Computed values

1. Ir(111) + 5.9 Cl nm⁻² (terrace), etch step *IrCl2 + *Cl → IrCl3(g) (the Ir is an adatom, and takes Cl from the terrace), surface unit cell of 1.02 nm²: r2SCAN+rVV10 (remark: not checked against measurements) reaction energy excluding product desorption -0.22 eV, reaction energy to the adsorbed product in its lowest form found -0.32 eV
2. a-InGaZnO<sub>4</sub>, O atom (bonded to 1 In, 1 Ga and 2 Zn; to 1 In, 2 Ga and 1 Zn without the defect; 3.52 Å from the defect) at an O vacancy holding two H (charge +2; as one H on metal and a hydroxyl; the missing O was bonded to 2 In and 1 Zn; nearest metals In at 2.0 Å, In at 2.3 Å, Zn at 2.7 Å, Ga at 3.4 Å and Ga at 3.6 Å): r²SCAN (remark: not checked against measurements; a learned potential made the glass; the structure isn't a minimum in HSE06; without the cell's charged background, about 0.2 eV higher per unit of positive charge; with the core hole its sign may differ) initial-state contribution to the O 1s binding energy shift from the average over O atoms in the defect-free film -0.34 eV, initial-state chemical shift of the O 1s XPS binding energy from the same atom's defect-free value -0.09 eV
3. amorphous Ga-Zn oxide (Ga:Zn = 1:1), O atom (bonded to 1 Ga and 2 Zn; 3.27 Å from the defect) at an O vacancy holding one H (charge -1; as H on metal; the missing O was bonded to 2 Ga and 2 Zn; nearest metals Ga at 1.3 Å, Zn at 1.8 Å, Zn at 2.1 Å, Zn at 3.2 Å and Zn at 3.4 Å): HSE06 on r2SCAN geometries (remark: such values missed their lab check; a learned potential made the glass; metals trap two of the electrons, and in HSE06 such forms are almost never as stable as charge +1) ¹⁷O quadrupolar coupling constant C_Q 4.09 MHz
4. bare monoclinic HfO2(-111), surface Hf atom (bonded to 5 O, and to F of the adsorbate; 1.4 Å below the adsorbate-free surface's top heavy atom) beside reacted XeF2 (split into Xe (on Hf) and 2 × F (on Hf)), coverage 0.76 per nm²: r2SCAN ΔSCF on r2SCAN+rVV10 geometries (remark: its lab check passed, but had no case like this; other products may be lower; less sure for a transition metal in a compound) Hf 4f7/2 binding energy shift relative to the substrate peak 0.09 eV, initial-state part of BE(Hf 4f7/2) − BE(substrate Hf 4f7/2) -0.12 eV, Hf 4f7/2 XPS shift due to final-state effects, measured from the substrate's own peak 0.21 eV
5. Pca21-phase HfO<sub>2</sub> doped with 6.25% La and 6.25% Gd (cation-site basis) and containing 3.12% compensating O vacancies (O-site basis), stress-free, one Hf<sub>28</sub>La<sub>2</sub>Gd<sub>2</sub>O<sub>62</sub> SQS, homogeneous ferroelectric reversal, oxygen shifting across the cation planes via the Pbcm phase: GGA-PBEsol (remark: not checked against measurements) ferroelectric switching barrier 161.8 meV per formula unit, energy of the polarization-reversed state with respect to the starting state, for a fixed dopant arrangement -1.3 meV per formula unit, P<sub>sp</sub> (half the switching charge along c) 71.4 μC cm⁻²
6. beta-Ga<sub>2</sub>O<sub>3</sub> in C2/m, No. 12, Ti interstitial migration, path: the lowest for long-range travel along one line, charge +4: GGA-PBEsol (remark: a rival form or path lies close; not checked against measurements) migration volume ΔV<sub>m</sub> = ∂E<sub>m</sub>/∂P 2.0 Å³, ∂E<sub>m</sub>/∂ε<sub>biax</sub> in the (001) plane, tensile strain positive -205 meV/%, strain sensitivity of the diffusion (migration) barrier, ∂E<sub>m</sub>/∂ε, uniaxial stress along [100], tension positive 50 meV/%
7. gaseous Mo(PF3)5, name: pentakis(trifluorophosphine)molybdenum: B2GP-PLYP-D3(BJ)//ωB97X-D3(BJ) (remark: not checked against measurements) vertical ionization energy 9.36 eV, IE_ad 8.64 eV, VEA 2.31 eV, adiabatic electron affinity 2.74 eV, vertical photodetachment energy of the anion 3.30 eV
8. SiO<sub>2</sub> (amorphous), reaction Si-O + HBr → Si-Br + H-O of one molecule with one Si-O bond, scission of a representative 1.6 Å bond, with 4 O around the attacked silicon and 2 Si subtending 165° at the leaving oxygen: r2SCAN+rVV10 (remark: this method missed its lab check on reaction energies; a learned potential made the glass; the attacked bond doesn't fully break) reaction energy relative to the gas-phase molecule and the pristine glass (negative = exothermic) 1.22 eV